In3Lu(111) (Pm-3m), 10.4 Å film
functional: DFT (PBEsol)
remark: doubtful
mean density of states in a window of roughly ±0.2 eV centred on EF: 0.494 states/eV per atom

Mo2SiGe, (100) film, about 10 Å thick
functional: DFT (PBEsol)
mean density of states in a window of roughly ±0.2 eV centred on EF: 0.787 states/eV per atom

Cu2ThSi2(100) (I4/mmm), 8.2 Å film
functional: r2SCAN meta-GGA
mean density of states in a window of roughly ±0.2 eV centred on EF: 0.436 states/eV per atom

Mo2AsP (Pmn21), (100) surface, 5.0 Å film
functional: DFT-LDA
mean density of states in a window of roughly ±0.2 eV centred on EF: 0.562 states/eV per atom

Al2NiPt(100) (Pmn21), 6.2 Å film
functional: PBE+rVV10L
mean density of states in a window of roughly ±0.2 eV centred on EF: 0.463 states/eV per atom

VAsBr (P3m1), sheet, 2 layers
functional: PBE+D3(BJ)
mean density of states in a window of roughly ±0.2 eV centred on EF: 0.815 states/eV per atom
spin polarization around the Fermi energy: 13.90 %
largest atomic spin magnetic moment: 0.657 μ_B

Ti2GeSi3 (C2), (100) surface, 4.2 Å film
functional: DFT (PBE)
mean density of states in a window of roughly ±0.2 eV centred on EF: 0.644 states/eV per atom

CsCl-type RhFe(110), 10.5 Å film
functional: RPBE
mean density of states in a window of roughly ±0.2 eV centred on EF: 0.793 states/eV per atom
spin polarization around the Fermi energy: -65.71 %
largest atomic spin magnetic moment: 3.270 μ_B

vacancy-ordered double perovskite Cs2WCl6 (Fm-3m), (110) surface, 7.2 Å film
functional: r2SCAN meta-GGA
mean density of states in a window of roughly ±0.2 eV centred on EF: 1.598 states/eV per atom

CdGeSe3 (R3m)
functional: DFT (PBE)
mean density of states in a window of roughly ±0.2 eV centred on EF: 0.628 states/eV per atom

AlCu2Ag2(110) (I4mm), 8.4 Å film
functional: PBE+D4
mean density of states in a window of roughly ±0.2 eV centred on EF: 0.376 states/eV per atom

hcp Rh (P63/mmc)
functional: DFT (PBE)
mean density of states in a window of roughly ±0.2 eV centred on EF: 1.634 states/eV per atom

AuCuTe(010) (Cmcm), 8.9 Å film
functional: DFT-LDA
mean density of states in a window of roughly ±0.2 eV centred on EF: 0.279 states/eV per atom

hcp Sc (P63/mmc), (0001) surface, 20.3 Å film
functional: rSCAN
mean density of states in a window of roughly ±0.2 eV centred on EF: 2.111 states/eV per atom

IrTiO4(100) (Cmmm), 6.4 Å film
functional: DFT (PBE)
mean density of states in a window of roughly ±0.2 eV centred on EF: 0.508 states/eV per atom

TiVO4(100) (Cmmm), 9.8 Å film
functional: DFT (PBE)
mean density of states in a window of roughly ±0.2 eV centred on EF: 0.332 states/eV per atom
spin polarization around the Fermi energy: 97.24 %
largest atomic spin magnetic moment: 0.995 μ_B

PbAg (Pm-3m)
functional: DFT (PBE)
mean density of states in a window of roughly ±0.2 eV centred on EF: 0.371 states/eV per atom
average band velocity magnitude at EF: 10.78 10⁵ m/s
modulus of rigidity (Hill average): 7.01 GPa
E_VRH: 20.13 GPa
c11: 56.49 GPa
c12: 51.07 GPa

Al5Cu3Ru2(100) (C2/m), 18.2 Å film
functional: DFT (PBEsol)
mean density of states in a window of roughly ±0.2 eV centred on EF: 0.427 states/eV per atom

Ir2Co(001) (C2/c), 6.5 Å film
functional: r2SCAN meta-GGA
mean density of states in a window of roughly ±0.2 eV centred on EF: 1.025 states/eV per atom
spin polarization around the Fermi energy: -14.81 %

α-WP2
functional: rev-vdW-DF2
mean density of states in a window of roughly ±0.2 eV centred on EF: 0.301 states/eV per atom

B2 ZnCu(110), 18.8 Å film
functional: DFT (PBE)
mean density of states in a window of roughly ±0.2 eV centred on EF: 0.279 states/eV per atom

CoFe (Cmmm), (010) surface, 4.0 Å film
functional: DFT-LDA
mean density of states in a window of roughly ±0.2 eV centred on EF: 1.032 states/eV per atom
spin polarization around the Fermi energy: -60.35 %
largest atomic spin magnetic moment: 2.704 μ_B

NiPdSi2(010) (P21/m), 8.4 Å film
functional: r2SCAN meta-GGA
remark: doubtful
mean density of states in a window of roughly ±0.2 eV centred on EF: 0.369 states/eV per atom

NiCaGeH(100) (P4/nmm), 7.9 Å film
functional: DFT (PBEsol)
mean density of states in a window of roughly ±0.2 eV centred on EF: 0.200 states/eV per atom